Simulation summary

* cubic PdSe₂ [Pa3̄], (010) facet, 9.5 Å film: GGA-PBEsol surface energy 0.35 J/m2
* HfZrCN [R3m], (11-20) surface, 9.8 Å film: r²SCAN surface energy 3.32 J/m2
* face-centered cubic Co, (110) facet, 5.0 Å film: SevenNet-l3i5 (machine-learned potential) surface energy 2.57 J/m2 [measured: Co (Fm-3m): mean surface energy = 2.282 J/m² (high temperature, near melting point)]
* tetragonal AlCuTe₂ [I4̄2d], (110) facet, 10.8 Å film: r²SCAN (remark: doubtful: it includes the strain energy of another functional's geometry) surface energy 0.41 J/m2
* monoclinic Cd₂Pb₃Se₅ [C2/m], (010) facet, 12.0 Å film: GGA-PBEsol surface energy 0.23 J/m2
* tetragonal ZrTi₂CN₂ [I4mm], (110) facet, 4.4 Å film: GGA-PBEsol surface energy 1.70 J/m2
* monoclinic Ca₂Ge₂Se₃Te₃ [Cm], (010) facet, 4.8 Å film: PW91 (remark: doubtful: it includes the strain energy of another functional's geometry) surface energy 0.16 J/m2
* rhombohedral Mg₂AsI [R3m], (112̄0) facet, 6.6 Å film: GGA-PBEsol surface energy 0.37 J/m2